4H-SiC (P63mc), Re on Si's site, 4H polytype, charge +1, spin 1, on the quasi-cubic site of Si, about C3v symmetry, nucleus: C with 4 Si at 1.87 to 1.89 Å, 4.38 Å from the atom with the most spin, mean of 6 alike / r2SCAN on HSE06 geometries (remark: in a test radical the isotropic part was over 25% off the all-electron value) / ¹³C isotropic hyperfine parameter a_iso 1.54 MHz / ¹³C anisotropic hyperfine parameter b (A∥ = a + 2b) 0.40 MHz